{"compound": "La2Si2O7 with an amorphous structure", "system": "reaction La-O + HBr → La-Br + H-O of one molecule with one La-O bond, at one 2.64 Å bond picked as typical, with the attacked La bonded to 8 O, and the leaving O to 1 Si and 3 La at angles of 94°, 98° and 113° to the bond, in the product", "method": "r2SCAN+rVV10", "remark": "a learned potential made the glass; other bonds change too; the molecule falls apart with no barrier; the attacked bond doesn't fully break", "Bader charge on the attacked La atom [e]": 2.20, "AIM charge on the departing oxygen atom [e]": -1.52, "Bader charge of the molecule-derived Br [e]": -0.67, "partial charge (Bader) on the transferred H [e]": 0.66}